Simulation summary

Within DFT (PBEsol), rock-salt TlBr is found to have a Poisson's ratio (Hill average) of 0.343, a longitudinal speed of sound in a polycrystal of 2.150 km/s, a transverse speed of sound in a polycrystal of 1.051 km/s and an elastic Debye temperature of 107.0 K. Measurements on TlBr (CsCl type, Pm-3m) find a longitudinal speed of sound of 2.142 km/s (single crystal, 298 K, Hill average of single-crystal constants, ultrasonic pulse) and a transverse speed of sound of 1.096 km/s (single crystal, 298 K, Hill average of single-crystal constants, ultrasonic pulse). Measurements on TlBr (Pm-3m) find a Poisson's ratio of 0.32 and a Debye temperature of 115 K.
Within DFT (r2SCAN), B2 PdCu (space group Pm-3m) is found to have a Poisson's ratio (Hill average) of 0.368.
LiNbF6 (space group Fm-3m, No. 225) was studied in DFT (LDA), where its Poisson's ratio (Hill average) equals 0.278, its longitudinal speed of sound in a polycrystal equals 5.025 km/s, its transverse speed of sound in a polycrystal equals 2.786 km/s and its elastic Debye temperature equals 382.3 K.
GaSb-I (at 3 GPa) was studied in DFT (PBEsol), where its Poisson's ratio (Hill average) equals 0.287, its longitudinal speed of sound in a polycrystal equals 4.344 km/s, its transverse speed of sound in a polycrystal equals 2.373 km/s and its elastic Debye temperature equals 262.2 K. Experiment gives GaSb (F-43m) at ambient pressure a longitudinal speed of sound of 4.3 km/s and a transverse speed of sound of 2.52 km/s. Experiment gives GaSb (zincblende, F-43m) at ambient pressure a Poisson's ratio of 0.31 and a Debye temperature of 274 K (200 K, calorimetric).
PbWO3 (space group Pm-3m, No. 221) was studied in DFT (PBEsol), where its Poisson's ratio (Hill average) equals 0.412, its longitudinal speed of sound in a polycrystal equals 4.879 km/s, its transverse speed of sound in a polycrystal equals 1.884 km/s and its elastic Debye temperature equals 273.0 K.
Mn5Fe3 (space group R32, No. 155) was studied in DFT (PBEsol), where its Poisson's ratio (Hill average) equals 0.256, its longitudinal speed of sound in a polycrystal equals 6.275 km/s, its transverse speed of sound in a polycrystal equals 3.593 km/s and its elastic Debye temperature equals 541.0 K.
Within DFT (LDA), Tl3TaTe4 (space group I-43m, No. 217) is found to have a Poisson's ratio (Hill average) of 0.385, a longitudinal speed of sound in a polycrystal of 2.115 km/s, a transverse speed of sound in a polycrystal of 0.913 km/s and an elastic Debye temperature of 95.72 K.
Within DFT (PBEsol), PtNiAl2 (space group Cm, No. 8) is found to have a Poisson's ratio (Hill average) of 0.340, a longitudinal speed of sound in a polycrystal of 5.207 km/s, a transverse speed of sound in a polycrystal of 2.563 km/s and an elastic Debye temperature of 361.3 K.
Within DFT (PBEsol), Cs2AuCl (space group Fm-3m, No. 225) is found to have a Poisson's ratio (Hill average) of 0.251, a longitudinal speed of sound in a polycrystal of 2.202 km/s, a transverse speed of sound in a polycrystal of 1.270 km/s and an elastic Debye temperature of 128.3 K.
Within DFT (r2SCAN), Sc3GaN (space group Pm-3m, No. 221) is found to have a Poisson's ratio (Hill average) of 0.186, a longitudinal speed of sound in a polycrystal of 7.508 km/s, a transverse speed of sound in a polycrystal of 4.661 km/s and an elastic Debye temperature of 597.5 K.
Within DFT (LDA), Hf3ZrCN3 (space group Pm-3m, No. 221) is found to have a Poisson's ratio (Hill average) of 0.232, a longitudinal speed of sound in a polycrystal of 6.670 km/s, a transverse speed of sound in a polycrystal of 3.939 km/s and an elastic Debye temperature of 576.7 K.
Within DFT (PBEsol), NbMoB2 (space group Amm2, No. 38) is found to have a Poisson's ratio (Hill average) of 0.224, a longitudinal speed of sound in a polycrystal of 8.374 km/s, a transverse speed of sound in a polycrystal of 4.997 km/s and an elastic Debye temperature of 748.2 K.
Sc3MgO (space group Pm-3m, No. 221) was studied in hybrid DFT (HSE06), where its Poisson's ratio (Hill average) equals 0.193, its longitudinal speed of sound in a polycrystal equals 7.544 km/s, its transverse speed of sound in a polycrystal equals 4.656 km/s and its elastic Debye temperature equals 584.2 K.
Within DFT (PBEsol), WRuCoNi (space group Pmmm, No. 47) is found to have a Poisson's ratio (Hill average) of 0.282, a longitudinal speed of sound in a polycrystal of 6.093 km/s, a transverse speed of sound in a polycrystal of 3.356 km/s and an elastic Debye temperature of 482.8 K.
ZrAuGa (space group F-43m, No. 216) was studied in hybrid DFT (HSE06), where its Poisson's ratio (Hill average) equals 0.305, its longitudinal speed of sound in a polycrystal equals 4.614 km/s, its transverse speed of sound in a polycrystal equals 2.446 km/s and its elastic Debye temperature equals 297.7 K.
Within DFT (PBEsol), B2 CsBr is found to have a Poisson's ratio (Hill average) of 0.250, a longitudinal speed of sound in a polycrystal of 2.488 km/s, a transverse speed of sound in a polycrystal of 1.436 km/s and an elastic Debye temperature of 140.8 K. Experiment gives it a Poisson's ratio of 0.266 (polycrystal, 293 K, Hill average computed from single-crystal elastic constants), a longitudinal speed of sound of 2.464 km/s (CsCl structure, polycrystal, derived from elastic constants and density, VRH average), a transverse speed of sound of 1.393 km/s (CsCl structure, polycrystal, derived from elastic constants and density, VRH average) and a Debye temperature of 118 K (CsCl type, 298 K, diffraction, X-ray Debye-Waller factors).